DFT results

GaSnO3 [P-31m] / DFT-HSE06 / calculated band gap 2.85 eV
ordered InP$_{0.5}$Sb$_{0.5}$ [P-4m2], at p = 4.5 GPa / vdW-DF3-opt2 / density of states within about 0.2 eV of the Fermi level 0.386 states/eV per atom / mean Fermi velocity 9.912 10⁵ m/s
C$_{7}$H$_{8}$N$_{4}$O [P2$_{1}$] / r2SCAN+rVV10 / hole mass (harmonic mean over directions) 2.677 m_e
Ga$_{2}$Al$_{4}$AsP$_{5}$ [P3m1] / GAM / energy of formation -0.09 eV/atom
MgHf3N4 [I4/mmm] / WC (remark: doubtful: it includes the strain energy of another functional's geometry) / energy of formation -1.80 eV/atom
HfTiNi2Si2 [Amm2], +3% biaxial strain in the (001) plane / DFT-r2SCAN / volume 14.8 Å³/atom
As$_{4}$GeS$_{8}$ [F-43m], at p = 4.5 GPa / LAK / mean electron mass 0.31 m_e
TaPdCuIn [F-43m] / DFT-PBEsol / elastic constant C44 88.99 GPa / Poisson's ratio (Hill average) 0.398
Fe$_{3}$Zn [R-3m], ferromagnetic configuration / DFT-r2SCAN / volume 12.4 Å³/atom
Fe3Pd3Mn2 [Pmmm], -0.8% biaxial strain in the (001) plane / DFT-PBEsol (remark: not the ground state) / volume 13.2 Å³/atom
Ta$_{2}$IrAl$_{5}$ [C2/m] / PET-OMat-S (machine-learned potential) / energy of formation -0.27 eV/atom
YWN$_{3}$ [Pmc2$_{1}$] / RPA@r2SCAN (remark: doubtful: it includes the strain energy of another functional's geometry) / energy of formation -1.01 eV/atom